With DFT (r2SCAN), we obtain for Ce3Zn22 [I4_1/amd] a net magnetic moment μ of 0.00 μB/atom.
Calculations on beta-B2CaH8 [P4_2/m] with DFT (r2SCAN) yield a stiffness coefficient c11 of 28.6 GPa, a stiffness coefficient c12 of 12.1 GPa, a stiffness coefficient c13 of 12.0 GPa, a stiffness coefficient c33 of 59.4 GPa, a stiffness coefficient c44 of 11.4 GPa and a stiffness coefficient c66 of 12.1 GPa.
Calculations on Mo2Ti3V4 [C2/m] with DFT (r2SCAN) yield a stiffness coefficient c11 of 237 GPa, a stiffness coefficient c12 of 84.3 GPa, a stiffness coefficient c13 of 109 GPa, a stiffness coefficient c22 of 239 GPa, a stiffness coefficient c23 of 111 GPa and a stiffness coefficient c33 of 235 GPa.
Calculations on AuSb4 [P21/c] with r2SCAN+rVV10 yield a L* of 79, a CIE 1976 a* coordinate of 1, a color parameter b* of 1 and a chroma C* of 1.
Calculations on Ag2F4Pd [I4/mmm] with DFT (r2SCAN) yield a splitting of the top two valence bands of 0.01 eV.
With DFT (r2SCAN), we obtain for LiNbPt6 [P4/mmm] a λ_dip (reflectance) of 660 nm and a reflectance at the dip of 59 %.
Calculations on F18P2SrXe3 [C2/m] with hybrid DFT (HSE06) yield a calculated min. direct gap of 5.04 eV, a calculated fundamental gap including spin–orbit effects of 4.79 eV and a calculated E_g^dir (with SOC) of 4.81 eV.
With hybrid DFT (HSE06), we obtain for HgSb2Sr2 [Cmc2_1] a calculated min. direct gap of 0.64 eV, a calculated fundamental gap including spin–orbit effects of 0.44 eV and a calculated E_g^dir (with SOC) of 0.44 eV.